We ran r2SCAN meta-GGA on an O vacancy with added H near the interface of SiO2 on the polar faces of 4H-SiC (model 3) (0.8 Å into the amorphous SiO2 from interface 1, the Si face, (0001), of 4H-SiC against SiO2) (remark: one site in one model; its depth differs with its charge; not checked against measurements) and found that its binding energy (positive if bound) relative to interstitial H 5.0 Å into the amorphous SiO2 (Fermi level at the CBM of 4H-SiC) is -0.03 eV.